SiMe3Cl adsorbed on β-Si3N4(0001) with 6.0 NH2 and 6.0 NH per nm², intact molecule, surface coverage 0.67 nm^-2 by r2SCAN+rVV10 => slab deformation energy 0.01 eV, adsorbate contribution to the deformation energy 0.01 eV, adsorbate-surface interaction energy relative to the deformed fragments -0.46 eV, change in nonlocal dispersion energy on adsorption -0.26 eV
Zn substituting for W in free-standing monolayer 2H-WS2 by rev-vdW-DF2 (remark: such values missed their lab check) => double acceptor level (-1/-2) above Ev 2.08 eV, double acceptor level (-1/-2) below Ec -0.22 eV, (-1/-2) charge transition level relative to the vacuum level -3.85 eV
α-alumina, C_Al–V_O pair, charge 0, spin 1/2, about C1 symmetry, nucleus: O with 3 Al at 1.76 to 1.84 Å, 2.75 Å from the atom with the most spin by HSE06 (remark: this charge is never the stable one) => ¹⁷O Fermi contact term -9.94 MHz, anisotropic ¹⁷O hyperfine coupling constant b (A∥ = a + 2b) -3.20 MHz, ¹⁷O nuclear quadrupole coupling e²Qq/h 3.76 MHz, EFG asymmetry parameter η 0.51, net spin within the atom's Voronoi cell 0.021 electrons, Ns↑ − Ns↓ in the atom's PAW sphere 0.001 electrons
ruthenium (P6_3/mmc, No. 194), calcium on a ruthenium site at a coherent twin boundary (CTB) on (10-12) by r²SCAN => Ca Bader charge, tighter site in the fault plane 1.07 e, shortest Ca–neighbor bond length on the tighter site in the fault plane 2.614 Å, Bader charge on Ca in the bulk-like region far from the fault 1.14 e, distance between Ca and its closest neighboring atom, far from the fault 2.74 Å, relaxation volume Ω_rel in the bulk-like region distant from the fault 7.9 Å3
bond cleavage in Mo(CO)6* yielding Mo(CO)5* and CO* on a hexagonal MoSi2(10-11) surface terminated by Si atoms by harmonic transition-state theory on RPBE//rev-vdW-DF2 => base-10 logarithm of the reactive sticking coefficient at 300 °C -19.1
non-crystalline HfO2 with 6.7 surface OH groups per square nanometer, reaction Hf(NMe2)4 → HfC8H24N4(H)* (in which the surface's O-H bond parts, with what it took from the surface in brackets; Hf(NMe2)4 = tetrakis(dimethylamido)hafnium) at a full inhibitor layer of methanesulfonic acid (bound by MeSO3H + OH* → CH3SO3* + H2O; 4.2 per nm²), 1.19 nm² slab cell, gas phase at 10 Pa by transition-state theory on rev-vdW-DF2//r2SCAN+rVV10 (remark: not checked against measurements; one patch of a glass that a learned potential made; other bonds change too; with estimated vibrations) => log10(k/s⁻¹) from the adsorbed state at 250 °C -0.5
niobium disilicide (P6_222, No. 180), point defect Cu_Si by LAK + defect scattering theory (remark: not checked against measurements) => Δρ0,avg/c in the dilute limit 32.7 μΩ cm per at.%
an isolated pair of neutral Mo and In atoms, lowest electronic state found, classical scattering by the repulsive part of the potential, In striking Mo at rest, by laboratory energy by scalar-relativistic r2SCAN (remark: not checked against measurements) => Sn(E = 220 eV) 574 eV Å², Sn(E = 659 eV) 1070 eV Å², Sn(E = 2197 eV) 2010 eV Å², Sn(E = 6590 eV) 3290 eV Å²
Rh(CH3C(O)CHC(CH2)O)(CO)2/Rh(211) by rev-vdW-DF2 => adsorbate Rh–C bond length 2.01 Å
reaction Mo(PhEt)2(g) + 22/3 (CH3)2NNH2(g) → Mo(s) + 22/3 CH3NCH2(g) + 22/3 HCN(g) + 26/3 CH4(g), PhEt: ethylbenzene by ωB97M-V with measured sublimation enthalpies (remark: this method missed its lab check) => enthalpy of reaction at 298 K 1.67 eV
SiHF2 → SiHF + F (gas phase) by ωB97M-V//ωB97X-D3(BJ) (remark: not checked against measurements) => ΔE_diss(0 K) 5.04 eV
wurtzite aluminum nitride, point defect As_i by HSE06 (remark: the guest may have taken a host atom's site; this charge state isn't settled) => nearest-neighbour As–N distance, charge state +5 1.76 Å, nearest-neighbour As–Al distance, charge state -3 2.14 Å
amorphous-phase InGaZnO4, Zn atom (bonded to 4 O and 1 H; to 4 O without the defect; 2.01 Å from the defect) at interstitial H (charge -1; as H on metal; nearest metals Ga at 1.6 Å, Zn at 2.0 Å, Ga at 2.8 Å, In at 3.0 Å and Ga at 3.3 Å) by LAK on r2SCAN geometries (remark: such values missed their lab check; a learned potential made the glass; usually not the lowest form at this charge; includes a lasting rearrangement of the glass) => C_Q(⁶⁷Zn) -27.8 MHz
bond-switching model of amorphous SiO2 at normal density, one CH4 molecule by rev-vdW-DF2 on r2SCAN+rVV10 geometries (remark: not checked against measurements; the glass is a bond-switching model) => solution energy E_sol at the lowest-energy site (gas-phase reference, negative = bound, median over 5 simulation cells) -0.26 eV
the 180° domain wall on (11-20) in R3c LiNbO3, the Y wall, at +3% biaxial strain across the polar axis by r2SCAN+rVV10 (remark: not checked against measurements) => computed band gap (of a single domain, on the supercell's k-mesh) 3.95 eV, computed band gap (with the walls, on the supercell's k-mesh) 3.49 eV, VBM position relative to the single-domain VBM 0.05 eV, ΔEc relative to a single domain -0.41 eV
Hf(NEtMe)4 adsorbed on TiN(111), with a full layer of O in the places of the next N, and H on one O in three, coverage 0.62 per nm², intact by vdW-DF2 (remark: not checked against measurements; an idealized termination; at best metastable, as a reacted form is lower in r2SCAN+rVV10) => adsorption energy (negative if bound) -0.92 eV
amorphous indium zinc oxide with an atomic In:Zn ratio of 1:1, Zn atom (bonded to 4 O; 3.67 Å from the defect) at an O vacancy (charge 0; the missing O was bonded to 2 In and 1 Zn; nearest metals Zn at 1.7 Å, In at 1.7 Å, In at 2.1 Å, In at 3.2 Å and In at 3.4 Å) by r²SCAN (remark: such values missed their lab check; a learned potential made the glass) => C_Q(⁶⁷Zn) -23.2 MHz, EFG asymmetry parameter η 0.75
gas-phase reaction Mo(MeCp)(CO)(NO) + HOSiH2OSiH2OH → MoH(OSiH2OSiH2OH)(MeCp)(CO)(NO), second reactant: a molecular model of a pair of neighbouring silanols; surface modeled: silica by ωB97M-V//ωB97X-D3(BJ) (remark: not checked against measurements) => enthalpy change of the reaction at 298 K -135.3 kJ/mol, free enthalpy of reaction ΔrG at 100 °C and 1 bar -55.1 kJ/mol, free enthalpy of reaction ΔrG at 200 °C and 1 bar -32.9 kJ/mol, free enthalpy of reaction ΔrG at 300 °C and 1 bar -10.7 kJ/mol, free enthalpy of reaction ΔrG at 400 °C and 1 bar 11.4 kJ/mol
an isolated pair of neutral Cd and Ir atoms, lowest electronic state found, spin-unrestricted by scalar-relativistic r2SCAN => mean-square total spin ⟨S²⟩ at a distance of 0.9 Å 0.76, mean-square total spin ⟨S²⟩ at a distance of 1 Å 0.76, mean-square total spin ⟨S²⟩ at a distance of 1.1 Å 1.43, mean-square total spin ⟨S²⟩ at a distance of 1.2 Å 1.29, mean-square total spin ⟨S²⟩ at a distance of 1.3 Å 0.83, mean-square total spin ⟨S²⟩ at a distance of 1.4 Å 0.76
the gas-phase dissociation SiMe3(StBu)⁺ → SiMe3 + StBu⁺ (rearranged) by ωB97M-V//ωB97X-D3(BJ) (remark: not checked against measurements) => energy of dissociation at 0 K 2.11 eV
Si_Ni in NiSi(010) (Ni/Si termination, site depth 3.3 Å), lattice parameters b < a < c by RPBE on rescaled rev-vdW-DF2 geometries (remark: the same calculation in rev-vdW-DF2 missed its lab check on pure metals) => formation energy of substitutional Si on the Ni site, referenced to solid Si and ferromagnetic solid Ni 2.41 eV, solute segregation energy (zero at the corresponding site 5.0 Å deep, negative where this site is more stable) -0.06 eV
free-standing 1T-HfS2 monolayer with Ru at the Hf site by r2SCAN+rVV10+SOC (remark: such values missed their lab check) => double acceptor level (-1/-2) above Ev 1.40 eV, double acceptor level (-1/-2) below Ec 0.16 eV, (-1/-2) charge transition level relative to the vacuum level -5.24 eV
the gas-phase dissociative ionization e⁻ + tBuCl → CH3CCl(CH2)CH3 + H⁺ + 2 e⁻, parent molecule: tert-butyl chloride by r2SCAN-D4//ωB97X-D3(BJ) => 0 K thermochemical threshold energy 17.67 eV
(111) face of iridium with one fluorine atom incorporated substitutionally in its first atomic layer, F moves off-site on relaxation by rev-vdW-DF2 => h_F above the clean-surface top atomic plane 1.46 Å, off-center displacement of F 2.27 Å, nearest F–Ir separation 2.15 Å, net charge on fluorine (Bader partitioning) -0.57 e, maximum host-atom displacement 0.08 Å
α-germanium telluride, point defect B_Te, each chemical potential set to the energy per atom of the pure element by HSE06 (remark: not checked against measurements) => energy of defect formation with the Fermi level at the gap centre 2.33 eV, q minimizing the formation energy E_f(q) at EF = Eg/2 above the VBM -3 e, formation energy (charge -3, Fermi level at VBM) 3.41 eV
the first transition state in the aqueous cleavage of the Si-N bond of Si(NHSiH3)2(OH)-NHSiH3 (a cluster model of silicon nitride) by HF with HCl, 3 further explicit waters, etchant at 1 mol/L, its parts already together, associative path; at this point: Si-F forms and 2 H transfers by ωB97M-V/SMD//B3LYP-D4 => Wiberg bond index of the Si–N bond to the leaving group 0.82, IAO net charge q(Si) of the central atom 1.80 e, leaving-nitrogen IAO charge -1.18 e, Wiberg bond index of the forming Si–F bond 0.10
gaseous Rh(allyl)(CO)3, name: (allyl)tricarbonylrhodium by r2SCAN-D4//ωB97X-D3(BJ) (remark: not checked against measurements) => ionisation energy (vertical) 8.08 eV, adiabatic ionization energy (AIE) 7.59 eV, adiabatic electron affinity (rearranged anion) 1.04 eV, E(neutral) − E(anion) at the rearranged anion geometry 1.77 eV
InAs (F-43m), Bi on As's site at the coherent twin boundary on (111), a rotation twin, charge 0 by r²SCAN => Bader charge on Bi at the site closest to the fault plane -0.50 e, d_min(Bi–X) at the site nearest the fault plane, X = any neighboring atom 2.834 Å, Bader charge on Bi in the bulk-like region far from the fault -0.50 e, distance between Bi and its closest neighboring atom, far from the fault 2.834 Å, relaxation volume Ω_rel in the bulk-like region distant from the fault 17.4 Å3
m-ZrO2 (-101) slab in vacuum (P21/c, 8 cation layers), each surface carrying 1 added NH3 per 35 Å² by r2SCAN+rVV10 (remark: not checked against measurements) => ⟨q_Bader⟩ of cations in cation layer 1 (surface layer = 1, average of both faces) 2.61 e, ⟨q_Bader⟩ of cations in cation layer 2 (surface layer = 1, average of both faces) 2.67 e, ⟨q_Bader⟩ of cations in cation layer 3 (surface layer = 1, average of both faces) 2.67 e, ⟨q_Bader⟩ of cations in cation layer 4 (surface layer = 1, average of both faces) 2.67 e
unsupported (011) nanosheet comprising 8 cationic layers of orthorhombic Pca21-Hf0.5Zr0.5O2, polar axis c, Hf and Zr in alternate planes, at +1.5% biaxial strain, bare, faces named by its polarization as cut by one-shot HSE06 on r2SCAN+rVV10 orbitals and geometries (remark: not checked against measurements; the film left that phase as it relaxed, and what it became depends on the search) => (E_slab − N·E_bulk)/(2A), with E_bulk at the same strain as the slab 1.263 J m⁻², energy with respect to strain-free monoclinic bulk (P21/c) 463.3 meV per cation
bare tungsten(110), reaction HfCp(NMe2)3 → C11H22HfN3* + H* (by C-H scission; HfCp(NMe2)3 = (cyclopentadienyl)tris(dimethylamido)hafnium) at a full inhibitor layer of iodoethane (bound by EtI → C2H4* + I* + ½ H2; 2.7 per nm²), 1.48 nm² slab cell, gas phase at 10 Pa by transition-state theory on rev-vdW-DF2//r2SCAN+rVV10 (remark: not checked against measurements; a product has no bond to the surface, and might desorb; an unconfirmed saddle; assumes that the H is carried off; the inhibitors move aside, over an unknown barrier; with estimated vibrations) => log10 of the net turnover frequency in s⁻¹ at 150 °C, neglecting competing reactions -8.0, log10 of the net turnover frequency in s⁻¹ at 250 °C, neglecting competing reactions -7.9, log10 of the net turnover frequency in s⁻¹ at 350 °C, neglecting competing reactions -7.7
the aqueous cleavage of the Si-Si bond of Si(SiH3)2F-SiH3 (a cluster model of silicon) by HF, 3 further explicit waters, etchant at 1 mol/L, associative path by DLPNO-CCSD(T)/CBS//B3LYP-D4 plus ωB97M-V/SMD solvation (remark: this method missed its lab check) => Gibbs free energy of the reactant complex relative to the separated reactants at 25 °C 33.0 kJ/mol, ΔG of the adduct intermediate with respect to the separate reactants at 25 °C 54.6 kJ/mol, ΔG(separated reactants → product complex) at 25 °C -68.1 kJ/mol